Formula & System & Functional & Remark & Result \\
\hline
bilayer of α-In2Se3-type In2S3 (fourfold side down) in AbBcA BaAcB stacking & anion positions in capital letters, lowest atomic plane first & optB86b-vdW & not checked against measurements; rough, as the gap is nearly or fully closed; a layer's own planes slip at some shifts, so it may keep its form only by symmetry & valence band maximum with respect to the top-surface vacuum level -7.159 eV; E_CBM − E_vac (top side) -7.149 eV \\
single-layer SnS with the SnS structure & ε_zigzag = +4%, armchair axis fixed, relaxed from a polar configuration & GGA-PBEsol & not checked against measurements; the polar form is unstable; another form is lower than the polar one & valence band maximum with respect to the top-surface vacuum level -4.598 eV; E_CBM − E_vac (top side) -3.508 eV \\
a parallel bilayer of SnSe2 in AbC AbC stacking & sites lettered from the bottom, anions in capitals & LDA & not checked against measurements & valence band maximum with respect to the top-surface vacuum level -6.038 eV; E_CBM − E_vac (top side) -5.514 eV \\
a stack of MoS2, WS2 and WS2 (bottom to top) in AbA BaB AcA stacking & sites lettered from the bottom, anions in capitals, strained to a common lattice & HSE06 on r²SCAN+rVV10 geometries & not checked against measurements & vacuum-aligned VBM at Γ (upper-side vacuum) -5.673 eV; proportion of the valence-band-edge state localised in layer 1 from the bottom 11 %; proportion of the valence-band-edge state localised in layer 2 from the bottom 58 %; proportion of the valence-band-edge state localised in layer 3 from the bottom 31 %; energy of the conduction band bottom at K with the top-side vacuum level set to zero -4.249 eV; projected weight of the lowest-energy conduction band state on layer 1 from the bottom 100 % \\
WS2/Al2Se3 heterobilayer with polar α-In2Se3-type Al2Se3 & 2×2/√3×√3 stacking, 30° rotation, mismatch taken up by the polar layer, its sixfold-coordinated side facing WS2 and its dipole pointing away & rev-vdW-DF2 with spin-orbit coupling & not checked against measurements & valence band maximum relative to the vacuum above (at K in the supercell's folded zone) -5.733 eV; proportion of the valence-band-edge state localised in layer 1 from the bottom 0.00 %; proportion of the valence-band-edge state localised in layer 2 from the bottom 100 %; conduction band minimum relative to the vacuum above (at M in the supercell's folded zone) -4.978 eV; projected weight of the lowest-energy conduction band state on layer 1 from the bottom 98 %; projected weight of the lowest-energy conduction band state on layer 2 from the bottom 2 % \\
4-layer stack of InSe in AbbA CaaC AbbA BaaB stacking & anion positions in capital letters, lowest atomic plane first & optB86b-vdW & not checked against measurements & valence band maximum with respect to the top-surface vacuum level -5.612 eV; E_CBM − E_vac (top side) -4.931 eV \\
monolayer Ga2S3 in the α-In2Se3 structure & under -4% biaxial strain, relaxed from a polar initial structure, fourfold-coordinated metal at the bottom and sixfold-coordinated metal on top & HSE06 on r²SCAN+rVV10 geometries & not checked against measurements & valence band maximum at 0.22 of the way from Γ to M relative to the upper vacuum level -7.171 eV; E_CBM at M w.r.t. the vacuum above the top surface -4.639 eV \\
5-layer stack of WS2 in AbA BcB AbA BcB CaC stacking & anion positions in capital letters, lowest atomic plane first & rev-vdW-DF2 with spin-orbit coupling & not checked against measurements & vacuum-aligned VBM at Γ (upper-side vacuum) -5.430 eV; proportion of the valence-band-edge state localised in layer 1 from the bottom 4 %; proportion of the valence-band-edge state localised in layer 2 from the bottom 21 %; proportion of the valence-band-edge state localised in layer 3 from the bottom 32 %; proportion of the valence-band-edge state localised in layer 4 from the bottom 32 %; proportion of the valence-band-edge state localised in layer 5 from the bottom 10 % \\
AbA/BcB/CaC/AbA/BcB/CaC/AbA-stacked 7-layer MoS2 & anion positions in capital letters, lowest atomic plane first & rev-vdW-DF2 with spin-orbit coupling & not checked against measurements & vacuum-aligned VBM at Γ (upper-side vacuum) -5.618 eV; proportion of the valence-band-edge state localised in layer 1 from the bottom 0.00 %; proportion of the valence-band-edge state localised in layer 2 from the bottom 0.00 %; proportion of the valence-band-edge state localised in layer 3 from the bottom 1 %; proportion of the valence-band-edge state localised in layer 4 from the bottom 7 %; proportion of the valence-band-edge state localised in layer 5 from the bottom 28 % \\
AbA CaC configuration of single-layer WSSe atop single-layer MoSe2 with the S face of the S-W-Se sandwich in contact & registry given bottom first, anions in caps, strained to a shared lattice constant a & rev-vdW-DF2 with spin-orbit coupling & not checked against measurements & VBM at K relative to the vacuum level above -4.674 eV; proportion of the valence-band-edge state localised in layer 1 from the bottom 99 %; proportion of the valence-band-edge state localised in layer 2 from the bottom 1 %; energy of the conduction band bottom at K with the top-side vacuum level set to zero -3.721 eV; projected weight of the lowest-energy conduction band state on layer 1 from the bottom 0.00 %; projected weight of the lowest-energy conduction band state on layer 2 from the bottom 100 % \\
6-layer stack of BN in Ab Bc Ca Ab Bc Ca stacking & anion positions in capital letters, lowest atomic plane first & rev-vdW-DF2 with spin-orbit coupling & not checked against measurements & VBM at K relative to the vacuum level above -5.339 eV; proportion of the valence-band-edge state localised in layer 1 from the bottom 100 %; proportion of the valence-band-edge state localised in layer 2 from the bottom 0.00 %; proportion of the valence-band-edge state localised in layer 3 from the bottom 0.00 %; proportion of the valence-band-edge state localised in layer 4 from the bottom 0.00 %; proportion of the valence-band-edge state localised in layer 5 from the bottom 0.00 % \\
stack of MoSe2, WSe2 and WSe2 (bottom to top) in AbA BcB CaC stacking & registry given bottom first, anions in caps, strained to a shared lattice constant a & rev-vdW-DF2 with spin-orbit coupling & not checked against measurements & VBM at K relative to the vacuum level above -5.083 eV; proportion of the valence-band-edge state localised in layer 1 from the bottom 0.00 %; proportion of the valence-band-edge state localised in layer 2 from the bottom 1 %; proportion of the valence-band-edge state localised in layer 3 from the bottom 99 %; conduction band minimum at 0.56 of the way along Γ–K relative to the top vacuum level -4.191 eV; projected weight of the lowest-energy conduction band state on layer 1 from the bottom 59 % \\
ZrS2 on H-MoTe2 (antiparallel heterobilayer, AbA BaC stacking) & registry given bottom first, anions in caps, strained to a shared lattice constant a & r²SCAN+rVV10 & not checked against measurements; rough, as the gap is nearly or fully closed & VBM at K relative to the vacuum level above -5.426 eV; proportion of the valence-band-edge state localised in layer 1 from the bottom 100 %; proportion of the valence-band-edge state localised in layer 2 from the bottom 0.00 %; E_CBM at M w.r.t. the vacuum above the top surface -5.405 eV; projected weight of the lowest-energy conduction band state on layer 1 from the bottom 2 %; projected weight of the lowest-energy conduction band state on layer 2 from the bottom 98 % \\
single NbOCl2 sheet adopting the NbOI2 crystal structure & at +2% strain along the halogen-bridged axis with the other axis held, relaxed from a polar start & r²SCAN & not checked against measurements & valence band maximum with respect to the top-surface vacuum level -6.211 eV; E_CBM − E_vac (top side) -5.164 eV \\
anti-aligned SnS2 bilayer in the AbC AcB registry & -2% equibiaxial strain, bottom-up stacking notation, uppercase anions & rev-vdW-DF2 & not checked against measurements & valence band maximum with respect to the top-surface vacuum level -6.730 eV; E_CBM − E_vac (top side) -5.447 eV \\
a parallel bilayer of WSe2 in AbA BcB stacking & at -2% biaxial strain, sites lettered from the bottom, anions in capitals & optB86b-vdW & not checked against measurements & valence band maximum with respect to the top-surface vacuum level -5.193 eV; E_CBM − E_vac (top side) -3.884 eV \\
antiparallel bilayer of GaS in AbbA BaaB stacking & anion positions in capital letters, lowest atomic plane first & optB86b-vdW & not checked against measurements & valence band maximum with respect to the top-surface vacuum level -6.128 eV; E_CBM − E_vac (top side) -4.020 eV \\
2L MoSe2 (3R, AbA/BcB) & 0.5 GPa out-of-plane compression, bottom-to-top site notation, anions capitalized & LDA & not checked against measurements & valence band maximum with respect to the top-surface vacuum level -5.290 eV; E_CBM − E_vac (top side) -4.236 eV \\
a parallel bilayer of H-MoTe2 in AbA BcB stacking & under a vertical pressure of 2 GPa, sites lettered from the bottom, anions in capitals & LDA & not checked against measurements & valence band maximum with respect to the top-surface vacuum level -4.851 eV; E_CBM − E_vac (top side) -4.142 eV \\
stack of α-In2Se3 (fourfold side down), α-In2Se3 (fourfold side up) and α-In2Se3 (fourfold side down) (bottom to top) in AbBcA BaCcB CaAbC stacking & anion positions in capital letters, lowest atomic plane first & rev-vdW-DF2 with spin-orbit coupling & not checked against measurements & vacuum-aligned VBM at Γ (upper-side vacuum) -6.376 eV; proportion of the valence-band-edge state localised in layer 1 from the bottom 59 %; proportion of the valence-band-edge state localised in layer 2 from the bottom 41 %; proportion of the valence-band-edge state localised in layer 3 from the bottom 0.00 %; conduction band edge at Γ with respect to the vacuum level above the slab -6.054 eV; projected weight of the lowest-energy conduction band state on layer 1 from the bottom 18 % \\
parallel-stacked SnS2 (top)/ZrS2 (bottom) bilayer in the AbC BcA configuration & registry given bottom first, anions in caps, strained to a shared lattice constant a & LDA & not checked against measurements & valence band maximum with respect to the top-surface vacuum level -6.586 eV; E_CBM − E_vac (top side) -5.712 eV \\
single GeSe sheet adopting the SnS crystal structure & biaxially strained by -2%, initialized in a polar state and then relaxed & r²SCAN & not checked against measurements & valence band maximum with respect to the top-surface vacuum level -4.888 eV; E_CBM − E_vac (top side) -3.414 eV \\
an antiparallel bilayer of ZrSe2 in AbC AcB stacking & under a vertical pressure of 1 GPa, sites lettered from the bottom, anions in capitals & LDA & not checked against measurements; rough, as the gap is nearly or fully closed & valence band maximum with respect to the top-surface vacuum level -5.544 eV; E_CBM − E_vac (top side) -5.411 eV \\
parallel bilayer of GaS on H-MoTe2 in AbA CaaC stacking & registry given bottom first, anions in caps, strained to a shared lattice constant a & HSE06 on r²SCAN+rVV10 geometries & not checked against measurements & VBM at K relative to the vacuum level above -5.174 eV; proportion of the valence-band-edge state localised in layer 1 from the bottom 100 %; proportion of the valence-band-edge state localised in layer 2 from the bottom 0.00 %; energy of the conduction band bottom at K with the top-side vacuum level set to zero -3.724 eV; projected weight of the lowest-energy conduction band state on layer 1 from the bottom 100 %; projected weight of the lowest-energy conduction band state on layer 2 from the bottom 0.00 % \\